{"compound": "Pu₂VCl₈", "space_group": "C2/m", "method": "r2SCAN+U+rVV10", "sizes of spin moments (with spin-orbit coupling, Pu) [μB]": 4.52, "sizes of spin moments (with spin-orbit coupling, V) [μB]": 2.49, "net spin moment (with spin-orbit coupling) [μB per formula unit]": 12.68}
{"compound": "NaOsH₂Br₈", "space_group": "C2/m", "method": "r2SCAN+rVV10", "sizes of spin moments (with spin-orbit coupling, Os) [μB]": 1.59}
{"compound": "Li₄Re₃O₈", "space_group": "R3̄m", "method": "r²SCAN", "sizes of spin moments (with spin-orbit coupling, Re) [μB]": 0.47}
{"compound": "Na2TlPuBr8", "space_group": "P2/m", "method": "r2SCAN+rVV10", "sizes of spin moments (with spin-orbit coupling, Pu) [μB]": 4.54}